compound & symmetry & experimental value & theory & result \\
\hline
CsFeS$_{2}$ & No. 71 & density = 3.64 g/cm³ (X-ray density, X-ray diffraction) & GGA-PBE & ρ 3.52 g/cm^3; energy above the convex hull of competing phases -59 meV/atom; atomisation energy per atom 3.84 eV atom⁻¹ \\
BeO$_{6}$P$_{2}$ & No. 15 & - & r2SCAN+rVV10 & ρ 2.27 g/cm^3; atomisation energy per atom 5.62 eV atom⁻¹ \\
AgCl$_{4}$Cs & No. 15 & - & GGA-PBE & ρ 2.99 g/cm^3; energy above the convex hull of competing phases 2 meV/atom; atomisation energy per atom 2.44 eV atom⁻¹ \\
chalcopyrite BCuS$_{2}$ & - & - & r2SCAN+rVV10 & ρ 4.12 g/cm^3; energy above the convex hull of competing phases -23 meV/atom; atomisation energy per atom 4.61 eV atom⁻¹ \\